DFT results

Task: estimate the r²SCAN+rVV10 result for triclinic C16H15BrN2O (P-1).
Answer: ΔE_hull 202 meV atom⁻¹, atomisation energy per atom 5.01 eV per atom and mass density 1.59 g/cm3

Q: What does DFT-r2SCAN give for NbSiSb (P4/nmm)?
A: The per-atom electron population of the occupied Nb(4d) states is 4.6, the DOS-weighted average of E − EF over occupied Nb 4d states is -2.82 eV, the per-atom electron population of the occupied Si(3p) states is 2.7, the DOS-weighted average of E − EF over occupied Si 3p states is -4.18 eV, the per-atom electron population of the occupied Sb(5s) states is 1.5 and the DOS-weighted average of E − EF over occupied Sb 5s states is -10.06 eV.

Q: What does DFT-r2SCAN give for orthorhombic Ag2Au3In (Cmmm)?
A: The Im ε_inter at ħω = 3 eV is 5.2 and the Im ε_inter at ħω = 5 eV is 4.2.

Q: What does r²SCAN+U give for monoclinic Ba2MnNbO6 (C2/c)?
A: The per-atom electron population of the occupied Ba(5p) states is 5.9, the VBM-referenced center of mass of the occupied Ba 5p partial DOS is -11.07 eV, the per-atom electron population of the occupied Mn(3d) states is 4.9, the VBM-referenced center of mass of the occupied Mn 3d partial DOS is -3.76 eV, the per-atom electron population of the occupied Nb(4d) states is 2.6 and the VBM-referenced center of mass of the occupied Nb 4d partial DOS is -4.26 eV.